| compound | space group | method | shear modulus [GPa] | Young's modulus [GPa] |
|---|---|---|---|---|
| Hf$_{4}$NiRh | F$\bar{4}$3m | r2SCAN | 36 | 100 |
| Bi$_{6}$NpO$_{12}$ | R$\bar{3}$ | r2SCAN | 29 | 74 |